| Formula | Symmetry | Case | Theory | Remark | Result |
|---|---|---|---|---|---|
| magnesium aluminate spinel | #227 | tantalum interstitial defect (Ta$_{\mathrm{i}}$), using elemental reference phases for the atomic chemical potentials | HSE06 | a lower state may be missing; a hybrid suits this metal reservoir poorly; not checked against measurements | formation energy with Fermi level at valence band top (charge 0) 12.06 eV; formation energy with Fermi level at valence band top (charge -1) 18.83 eV; formation energy with Fermi level at valence band top (charge -2) 25.99 eV |
| pristine α-Al$_{2}$O$_{3}$(0001) | - | band of the antisymmetric Mo-F stretch of F bonded to Mo (one mode per cell) at the reacting site after the step MoF6 → MoF5* + F*, computational cell 1.4 nm² in area | PBEsol | such values missed their lab check in r2SCAN+rVV10; the product may have lower forms; less sure, as it couples to atoms that were held | harmonic wavenumber 622 cm-1 |
| Si$_{2}$H$_{6}$* → SiH$_{3}$SiH$_{2}$* + H* on Ru(0001) already carrying 11.8 × 10¹⁴ F adatoms/cm² | - | slab area 1.02 × 10⁻¹⁴ cm² per cell | rev-vdW-DF2 | the barrier may be too high, as the path starts above the reactants' lowest state; an earlier saddle may be higher | Si-H distance in the transition state (breaking bond) 2.36 Å; magnitude of the transition state's imaginary frequency (rigid slab) 164 cm-1; net Bader charge on the adsorbate in the transition state 0.69 e; zero-point correction to the forward barrier -0.04 eV |
| OH-terminated m-HfO$_{2}$($\bar{1}$11) (terminal OH: 2.3 nm⁻², bridging OH: 2.3 nm⁻²) | - | surface Hf atom (bonded to 6 O, and to Cl of the adsorbate; 1.8 Å below the adsorbate-free surface's top heavy atom) beside intact adsorbed SiMe2Cl2, adsorption density 0.76 nm⁻² | r2SCAN ΔSCF on r2SCAN+rVV10 geometries | its lab check passed, but had no case like this; partly dissociated, with a bond stretched by over 18%; at best metastable, as a reacted form is lower; less sure for a transition metal in a compound | core-level Hf 4f7/2 binding-energy shift (relative to the substrate's own line) 0.09 eV; initial-state part of the Hf 4f7/2 shift (relative to the substrate's own line) 0.07 eV; final-state (screening) part of the Hf 4f7/2 shift (relative to the substrate's own line) 0.02 eV |
| Cl/Si(100)-(2×1) (1 ML, one Cl per dimer atom) | - | F atom (in F5Ta; bonded to Ta, and to Si of the surface) of reacted TaF5 (turned into ClF5Ta (with Cl from the slab, on Si)), adsorption density 0.85 nm⁻² | PBEsol ΔSCF on r2SCAN+rVV10 geometries | not checked against measurements; other products may be lower | core-level F 1s binding-energy shift (relative to F bonded to Ta in gaseous TaF5, a mean over 5 such atoms) -1.08 eV |
| α-cristobalite SiO$_{2}$(101) with 4.9 Q3 silanols per nm² | - | etch step (*NH)(*O)2SiF + HF(g) + NH3(g) → (*O)2SiF2···*NH2 + NH3(g) (HF adding across the Si-N back bond, with NH3 as the proton's relay; NH in place of one of the site's O neighbours), periodic surface cell, 1.63 nm² in area | ωB97M-V//r2SCAN+rVV10 with a CCSD(T) cluster correction | r2SCAN+rVV10 missed its lab check on barriers; a higher saddle may lie on the way; the saddle covers only a later part of the step; the saddle covers only part of the step | reverse barrier (from the adsorbed products) 0.29 eV |
| RuCl on Ru/Si-terminated RuSi(110) (CsCl type) with 14.4 Si/nm² precoverage | - | slab area 0.97 × 10⁻¹⁴ cm² per cell | RPBE//rev-vdW-DF2 | the same calculation in rev-vdW-DF2 missed its lab check on clean surfaces; an adsorbed state may be short-lived | formation energy (against Ru(s), HCl(g) and H2(g)) -1.07 eV; change in adsorption energy from the clean surface (positive if weaker) -1.44 eV |
| germanium (Ge) | - | oxygen–fluorine complex (O$_{\mathrm{i}}$–F$_{\mathrm{i}}$), at the measured lattice, charge +1, Cs symmetry, local vibrational mode: the 4th highest of 4 | r²SCAN | - | share of the mode's kinetic energy (on the defect's F) 0.40; share of the mode's kinetic energy (on a Ge 1.99 Å from the defect's F) 0.25; share of the mode's kinetic energy (on a nearby Ge) 0.12; share of the mode's kinetic energy (on a Ge 1.76 Å from the defect's O) 0.05; angle of the motion from a ⟨100⟩ direction (for the defect's F) 9 degrees |
| amorphous In2O3 | - | O atom (bonded to 4 In; 3.86 Å from the defect) at an O vacancy (charge 0; the missing O was bonded to 4 In; nearest metals In at 1.7 Å, In at 2.2 Å, In at 2.3 Å, In at 2.6 Å and In at 3.8 Å) | LAK on r2SCAN geometries | such values missed their lab check; a learned potential made the glass; it may ionize in a larger cell; includes a lasting rearrangement of the glass; the sign means little, as η is near 1 | quadrupole coupling C_Q of ¹⁷O 2.58 MHz |
| the aqueous cleavage of the In-N bond of In(NH2)2(NH3)-NHIn(NH2)2(NH3) (a cluster model of InN) by H2O2 (keeping its O-O bond) | - | 3 further explicit waters, etchant at 1 mol/L, a path on which the metal first binds the new group | LC-ωPBE-D3(BJ)/SMD//B3LYP-D4 | this method missed its lab check; the change with temperature is unreliable; the metal has fewer neighbors than in many solids, so may react far more easily than its film; the metal may hold too few waters; ωB97M-V's barriers on metals are below measured ones; forms with a further bridge, which can be much lower, were left out | log10 of the Eyring rate per bond in s⁻¹ (80 °C, 1 mol/L of etchant) 6.0 |
| SiC | F-43m | interstitial O at the Si core of the 90° Shockley partial, Burgers vector 1/6⟨112⟩, line along ⟨110⟩, glide plane (111), core structure: glide set, with the double-period reconstruction, one defect per 12.3 Å of line | dielectric-dependent r2SCAN hybrid on r2SCAN geometries | the same calculation in r2SCAN missed its lab check in Si | binding energy to the dislocation (positive if they attract, charge 0) 3.65 eV |
| gaseous ZnMe2(NH3) | - | name: amminedimethylzinc | G0W0@ωB97X-D3(BJ)//ωB97X-D3(BJ) | not checked against measurements | binding energy of occupied level 2 (counted from the highest, with levels of like energy grouped) 9.7 eV; binding energy of occupied level 3 (counted from the highest, with levels of like energy grouped) 12.6 eV; binding energy of occupied level 4 (counted from the highest, with levels of like energy grouped) 12.7 eV; binding energy of occupied level 5 (counted from the highest, with levels of like energy grouped) 13.0 eV; binding energy of occupied level 6 (counted from the highest, with levels of like energy grouped) 13.2 eV; binding energy of occupied level 7 (counted from the highest, with levels of like energy grouped) 15.5 eV |
| [Bi(C$_{2}$H$_{3}$O$_{2}$)(OH)(H$_{2}$O)$_{4}$]⁺(aq) | - | pentagonal pyramidal, singlet, ligand bound by 1 carboxyl O; ligand, in any protonation state: acetate | B3LYP-D4/C-PCM with 12 explicit outer waters | - | mean bond length from Bi to the ligand's carboxyl O 2.488 Å; mean bond length from Bi to hydroxide 2.130 Å; mean bond length from Bi to water 2.522 Å; number of hydrogen bonds donated to the outer waters 8; number of hydrogen bonds accepted from the outer waters 4 |
| an Al vacancy near the interface of Al2O3 on Al0.25Ga0.75N(0001) | - | 0.8 Å into the Al0.25Ga0.75N from interface 1, the Ga face, (0001), of Al0.25Ga0.75N against Al2O3, at a site bonded to 3 N + 1 O | HSE06 | one site in one model | net spin moment (charge state +1) 2 μB; shortest distance across the vacancy, N-N (charge state +1) 1.27 Å; largest Hirshfeld spin of one atom, on N (charge state +1) 0.99 μB |
| the aqueous cleavage of the Hf-O bond of Hf(OH)3-OHf(OH)3 (a cluster model of HfO2) by HF | - | 6 further explicit waters, etchant at 1 mol/L, a path on which the metal first binds the new group | ωB97M-V/SMD//B3LYP-D4 | this method missed its lab check; the change with temperature is unreliable; the metal has fewer neighbors than in many solids, so may react far more easily than its film; the metal may hold too few waters; ωB97M-V's barriers on metals are below measured ones; forms with a further bridge, which can be much lower, were left out | Gibbs energy barrier at 80 °C (largest rise from the reactants or any minimum reached first) 52.7 kJ/mol; log10 of the Eyring rate per bond in s⁻¹ (80 °C, 1 mol/L of etchant) 5.1 |
| tetragonal hafnium silicate (HfSiO$_{4}$) | #141 | titanium–boron complex (Ti$_{\mathrm{Hf}}$–B$_{\mathrm{Si}}$), charge 0, spin 1/2, about Cs symmetry, nucleus: Si with 4 O at 1.61 to 1.63 Å, 3.87 Å from the atom with the most spin | DD-PBE0 on HSE06 geometries | a lower, rearranged state exists | net spin on the atom (in its Voronoi cell) 0.000 electrons |